First-principles data

Task: estimate the r2SCAN result for glassy 43.9HfO2–34.1ZrO2–12.2Y2O3–9.8Sc2O3 (mol%) (remark: a learned potential made the glass).
Answer: εs 20.1